Computed values

cubic boron nitride, cobalt dopant on a boron site (CoB), charge -1, spin 3/2, about Td symmetry, nucleus: B with 4 N at 1.56 to 1.57 Å, 3.61 Å from the atom with the most spin, mean of 6 alike | HSE | CQ(¹¹B): -0.17 MHz | Voronoi atomic spin population ρ: 0.000 electrons